Calculated properties

MACE-MPA-0+D3(BJ) (machine-learned potential) predicts that the neutral V_Cu defect in SrCu2Se2 in P-3m1 (45 atoms per supercell, pure elements as reference) has an E_f of -0.2 eV. HSE06 predicts that the (110) surface plane of WNi2Cu in P4/mmm (d_slab = 7.5 Å) has a DOS near EF (about ±0.2 eV) of 0.365 states/eV per atom. PBEsol gives the (11-20) surface plane of TiIrGe in P-6m2 (d_slab = 6.4 Å) a surface energy σ of 2.2 J/m2. AM05 gives NaLiBeGeSe4 in I-4 an orientationally averaged effective hole mass (harmonic average) of 0.641 m_0. HSE06 predicts that Ti3Ru4Zn in R-3m (remark: doubtful: it includes the strain energy of another functional's geometry) has an enthalpy of formation of -0.8 eV atom⁻¹. PBEsol+D3(BJ) gives NaAlPH in Cmc2_1 a calculated energy gap of 2.1 eV. SevenNet-0+D3(BJ) (machine-learned potential) gives Sr8Si3GeO16 in P1 a Hill-averaged shear modulus GH of 44.28 GPa, a polycrystalline Young's modulus (Hill) of 113.3 GPa, a maximum zone-centre phonon frequency ω_max of the modelled cell of 924.0 cm^-1, an energy relative to the composition-weighted average of Sr2SiO4 and Sr2GeO4 in their P21/c forms of 3.112 meV atom⁻¹, a ν_VRH of 0.280 and a speed of sound (longitudinal, polycrystalline) of 5.604 km/s. PBEsol predicts that a neutral Pd-on-Sc antisite in Sc3Rh2PdGa3 in P31m (27-atom cell, from the pure elements) has an E_f of 1.2 eV. r2SCAN-L gives the Ga_Si defect (next to 1 Ge, 4 Mo, 4 Si and 1 W) in W2MoGe3Si3 in Fmm2 (substituted fraction x = 1/12) a DOS near EF (about ±0.4 eV) of 0.220 states/eV per atom. r2SCAN+rVV10 gives the Al_Ge defect (site 1 of 5) in Ge7C in Pmm2 (substituted fraction x = 1/56) a DOS near EF (about ±0.4 eV) of 0.076 states/eV per atom. HSE06 predicts that the Pb_Ga defect (site 3 of 7) in Ga7P2As4Sb in R3m (substituted fraction x = 1/21) (remark: doubtful: it includes the strain energy of another functional's geometry) has a substitutional energy of 2.3 eV. r2SCAN gives the Be_Mn defect in L21 MnFe2Si (substituted fraction x = 1/8) a DOS near EF (about ±0.4 eV) of 0.750 states/eV per atom, a spin polarization around the Fermi energy of 54.92 %, a total spin moment ms of the cell of 27.19 Bohr magnetons and a largest on-site spin moment of 2.845 Bohr magnetons. MACE-MPA-0 (machine-learned potential) predicts that CrTiHfN3 in P3m1 (remark: not the ground state) has an enthalpy of formation of -1.3 eV atom⁻¹. PET-OMat-S (machine-learned potential) predicts that the Sn_Sb defect in Sr3BSbO3 in P6_3/mmc (substituted fraction x = 1/6) has a substitutional energy of 1.9 eV. PET-OMat-S+D3(BJ) (machine-learned potential) predicts that BaSrAg2Sb2Se6 in Pm has a Hill-averaged shear modulus GH of 16.70 GPa, a polycrystalline Young's modulus (Hill) of 44.00 GPa, a maximum zone-centre phonon frequency ω_max of the modelled cell of 174.8 cm^-1, an energy relative to the composition-weighted average of BaAgSbSe3 and SrAgSbSe3 in their P21/m forms of 4.005 meV atom⁻¹, a ν_VRH of 0.317 and a speed of sound (longitudinal, polycrystalline) of 3.199 km/s. PET-OMat-S (machine-learned potential) gives the Co_Ir defect (next to 6 Gd and 3 In) in GdIrIn in P31m (substituted fraction x = 1/9) a substitutional energy of 1.4 eV. r2SCAN gives Sr2Cu4Ga3Sn in P-4m2 a DOS near EF (about ±0.4 eV) of 0.417 states/eV per atom. r2SCAN gives the (001) surface plane of Y2Hf2N3 in C2/m (d_slab = 5.5 Å) an avg. NN distance rNN of 2.193 Å, a distance between the top and bottom atomic planes of the slab of 3.599 Å and a minimum interatomic distance of 2.081 Å. When Co2Al5 (P63/mmc) is measured, the formation enthalpy is -70 kcal/mol (298 K). vdW-DF-C09 predicts that Co2Al5 in P63/mmc (remark: doubtful: it includes the strain energy of another functional's geometry) has an enthalpy of formation of -0.5 eV atom⁻¹. PBEsol gives Lu substituting for Y (11-fold site) in Y6GaBi2 in P31m (1 in 18) a DOS near EF (about ±0.4 eV) of 1.371 states/eV per atom. PBEsol gives In3Al2N3P2 in Cm a frequency of the lowest Γ-point optical mode (negative values denote imaginary frequencies) of 66.11 cm^-1. HSE06 gives the Cr_Si defect in β-silicon nitride in P6_3/m (substituted fraction x = 1/12) a calculated gap between the highest occupied and lowest unoccupied levels of 2.672 eV, a total spin moment ms of the cell of 2 Bohr magnetons and a largest on-site spin moment of 1.941 Bohr magnetons. SCAN+rVV10 gives Ta3TiMo5 in Cm (remark: doubtful: it includes the strain energy of another functional's geometry) an energy relative to the composition-weighted average of Ti4Mo5 and Ta4Mo5 in their Fmmm forms of -1.533 meV atom⁻¹. HSE06 predicts that a neutral Na vacancy (site 2 of 2) in Na2LiScCl6 in R3 (40-atom cell) (remark: doubtful: the k-mesh, or the interpolation on it, may be too coarse) has a calculated largest energy gap near the Fermi level of 5.293 eV.